Computed values

crystal  space group  system  theory  remark  result
PtPdMn<sub>4</sub>  No. 166  -  PET-OMat-S (machine-learned potential)  not the ground state  elastic constant C11 318.9 GPa; elastic constant C12 224.2 GPa; elastic constant C13 128.3 GPa; elastic constant C33 352.1 GPa; elastic constant C44 -33.12 GPa
NbSiC<sub>2</sub>  No. 156  under biaxial strain of -1.2% in the (11-20) plane  DFT (PBE)  -  lattice constant a 3.197 Å; lattice constant c 10.89 Å; density 4.946 g/cm³; mean distance to the nearest neighbour 1.960 Å; shortest distance from Nb to its first shell of neighbours 2.019 Å; longest distance from Nb to its first shell of neighbours 2.170 Å
MnZn<sub>3</sub>  No. 194  uniaxially strained by -1% along [1-100]  DFT (PBEsol)  -  net magnetic moment 0.72 μB/atom
portlandite (CaH<sub>2</sub>O<sub>2</sub>)  -  +1.5% biaxial strain parallel to (0001), zero out-of-plane strain  PBE+D3(BJ)  -  calculated smallest direct gap 4.171 eV
GeSi<sub>2</sub>O<sub>6</sub>  No. 5  under uniaxial strain of +2.4% in the [001] direction, other dimensions fixed  DFT (PBEsol)  -  calculated band gap 4.65 eV
Si<sub>4</sub>GeC<sub>3</sub>  No. 215  under biaxial strain of +2% in the (001) plane  DFT (PBEsol)  -  density 3.533 g/cm³; mean distance to the nearest neighbour 2.008 Å; shortest distance from Si to its first shell of neighbours 1.974 Å; longest distance from Si to its first shell of neighbours 2.226 Å; strain normal to the (001) plane -1.609 %
CuAgCl<sub>2</sub>  No. 115  pressurized to 1 GPa  PBE+D4  without LO-TO splitting  highest zone-center phonon frequency 245 cm-1
PbSi<sub>2</sub>N<sub>4</sub>  No. 122  -  PBE0  -  calculated band gap 2.77 eV
K<sub>2</sub>ZrMoO<sub>6</sub>  No. 123  pressurized to 2 GPa  r2SCAN meta-GGA  -  volume 13.1 Å³/atom
LiTl2InF6  Fm-3m  -  r2SCAN meta-GGA  -  mean electronic relative permittivity 2.942; long-wavelength refractive index (mean over directions) 1.715; birefringence (extraordinary less ordinary index) 0.000
Ge<sub>3</sub>C  No. 160  pressurized to 12 GPa  DFT (PBE)  -  volume 15.8 Å³/atom
V<sub>3</sub>Ta<sub>3</sub>C<sub>4</sub>  No. 164  pressurized to 5 GPa  PET-OMat-S (machine-learned potential)  -  volume 11.9 Å³/atom